Simulation summary

Q: What does hybrid DFT (HSE06) give for orthorhombic I3SnTl (space group Cmcm)?
A: The calculated lowest direct bandgap is 2.21 eV.

Q: What does hybrid DFT (HSE06) give for orthorhombic B2BeKN3 (space group Cmcm)?
A: The calculated lowest direct bandgap is 2.91 eV, the density is 2.01 g cm⁻³ and the signed distance to the hull of all other phases (positive above) is -95 meV/atom.

Task: estimate the r2SCAN+rVV10 result for CaCuO2 (space group P4/mmm).
Answer: calculated lowest direct bandgap 1.03 eV

Q: What does hybrid DFT (HSE06) give for monoclinic Ga2P4Zn (space group C2/c)?
A: The calculated lowest direct bandgap is 1.24 eV.